Task: estimate the PBE+U result for a neutral Ti interstitial (Ti<sub>i</sub>) in MgTi<sub>2</sub>P<sub>2</sub>O<sub>10</sub> in P2<sub>1</sub>/c (periodic cell with 30 atoms).
Answer: net spin magnetic moment per cell 0.000 Bohr magnetons and largest atomic spin magnetic moment 0.715 Bohr magnetons

Task: estimate the r2SCAN result for Ge<sub>3</sub>SiO<sub>8</sub> in P2/m.
Answer: mean separation ⟨d⟩ between germanium and its 6 closest neighbors 1.883 Å

Q: What does PBEsol give for SrPdPtAs<sub>2</sub>(110) surface in P4/nmm (8.9 Å thick)?
A: The average distance from each atom to its closest neighbor is 2.610 Å, the distance between the top and bottom atomic planes of the slab is 7.055 Å and the min. internuclear distance is 2.446 Å.

Task: estimate the PBEsol result for InGa<sub>4</sub>P<sub>5</sub>(11-20) surface in R3m (5.9 Å thick).
Answer: ionization potential (IP) 5.37 eV